Calculated properties

Task: estimate the WC result for LiMgAuSn [F-43m].
Answer: density of states within about 0.2 eV of the Fermi level 0.184 states/eV per atom and mean Fermi velocity 7.909 10⁵ m/s

Task: estimate the PBEsol result for AuCuSn$_2$ [P-3m1, trigonal] ((10-10) plane strained biaxially by +1.5%).
Answer: density of states within about 0.2 eV of the Fermi level 0.328 states/eV per atom, mean Fermi velocity 11.17 10⁵ m/s, energy relative to the unstrained cell 2.939 meV/atom and mean in-plane stress, positive in tension 1.685 GPa

Q: What does r2SCAN+rVV10 give for MoReTe$_4$ [P-6m2, hexagonal]?
A: The density of states within about 0.2 eV of the Fermi level is 0.333 states/eV per atom, the spin polarisation near the Fermi level is 74.46 % and the largest spin moment on one atom is 1.018 μB.

Task: estimate the PBEsol result for Ru3Co3Ni [R3m] (+3% uniaxial strain along [0001], other dimensions held).
Answer: density of states within about 0.2 eV of the Fermi level 1.452 states/eV per atom, spin polarisation near the Fermi level -23.49 %, largest spin moment on one atom 1.534 μB, energy relative to the unstrained cell 14.35 meV/atom and uniaxial stress, positive in tension 12.77 GPa

Task: estimate the PBE result for alpha-Ga (P = 2 GPa).
Answer: density of states within about 0.2 eV of the Fermi level 0.208 states/eV per atom and mean Fermi velocity 7.524 10⁵ m/s

Q: What does rev-vdW-DF2 give for Ag [Im-3m]?
A: The density of states within about 0.2 eV of the Fermi level is 0.287 states/eV per atom, the mean Fermi velocity is 13.72 10⁵ m/s, the elastic constant C11 is 91.09 GPa, the elastic constant C12 is 99.30 GPa and the elastic constant C44 is 61.92 GPa.

Task: estimate the PBEsol result for MnRhAuSn [F-43m, cubic] (P = 15 GPa).
Answer: density of states within about 0.2 eV of the Fermi level 0.569 states/eV per atom, mean Fermi velocity 5.295 10⁵ m/s, spin polarisation near the Fermi level -25.19 % and largest spin moment on one atom 3.587 μB

Task: estimate the LDA result for NiAs-type CrTe ((0001) plane strained biaxially by -1%).
Answer: density of states within about 0.2 eV of the Fermi level 0.711 states/eV per atom, mean Fermi velocity 3.681 10⁵ m/s, spin polarisation near the Fermi level 42.34 % and largest spin moment on one atom 3.602 μB
Measurements on unstrained CrTe (NiAs type, P63/mmc) find an ordered moment of 2.45 μB (for Cr).

Q: What does PW91 give for TiTaN [Cmmm, orthorhombic] ([100]–[001] shear strain: +5.4%)?
A: The density of states within about 0.2 eV of the Fermi level is 0.555 states/eV per atom, the energy relative to the unstrained cell is 16.12 meV/atom and the shear stress is 7.312 GPa.

Task: estimate the LDA (VWN) result for NiAs-type MoN [P63/mmc].
Answer: density of states within about 0.2 eV of the Fermi level 0.485 states/eV per atom and mean Fermi velocity 6.871 10⁵ m/s

Task: estimate the r2SCAN result for W3Re [Pm-3n].
Answer: density of states within about 0.2 eV of the Fermi level 0.830 states/eV per atom

Q: What does PBEsol give for TmNiAs [F-43m, cubic]?
A: The density of states within about 0.2 eV of the Fermi level is 3.095 states/eV per atom, the mean Fermi velocity is 0.559 10⁵ m/s, the spin polarisation near the Fermi level is -90.90 % and the largest spin moment on one atom is 1.526 μB.